DFT results

r²SCAN predicts that Sc replacing Hf complexed with an O-site vacancy (Sc_Hf–V_O) in m-HfO2 (charge +1, on the O site with 3 Hf at 2.04 to 2.14 Å, atom: O with 2 Hf at 2.00 to 2.10 Å and 1 Sc at 2.14 Å, 2.1 Å from the defect) has a QTAIM atomic charge of O in the ground state of -1.31 e and a Δq_Bader(O) relative to the pristine bulk of -0.02 e.

rev-vdW-DF2 predicts that an ordered monolayer of the sulfonic acid C8H18O3S (R-SO3H → RSO3* + ½ H2, R = octyl) on pristine (100) face of TiN (3.2 molecules per nm², 2 per cell) (remark: not checked against measurements) has a reaction energy per molecule relative to the uncoated surface and gas-phase molecules (negative = favorable) of -3.24 eV, a reaction energy per unit area relative to the uncoated surface and gas-phase molecules (negative = favorable) of -10.4 eV/nm² and a work function of the unfunctionalized surface of 3.19 eV.

RPBE gives a substitutional S impurity (S_Ni) in Ni in Fm-3m (remark: this method missed its lab check) a minimum principal component of the elastic dipole tensor (positive = expansive) of 2.2 eV, a median of the three elastic dipole tensor eigenvalues (positive when the crystal tends to expand) of 2.2 eV and an elastic dipole tensor, max. principal value (> 0 for expansion) of 3.4 eV.

r2SCAN ΔSCF on r2SCAN+rVV10 geometries predicts that a Si atom (bonded to H and 3 N, and to O of the surface) of intact adsorbed SiH(NMe2)3 on bare, unpassivated (-111) surface of the monoclinic polymorph of ZrO2 (coverage 0.75 per nm²) (remark: not checked against measurements) has a core-level Si 2p3/2 binding-energy shift relative to Si bonded to H and 3 N in gaseous SiH(NMe2)3 of -0.22 eV, an initial-state part of the Si 2p3/2 shift (relative to Si bonded to H and 3 N in gaseous SiH(NMe2)3) of 1.10 eV and a final-state (screening) part of the Si 2p3/2 shift (relative to Si bonded to H and 3 N in gaseous SiH(NMe2)3) of -1.32 eV.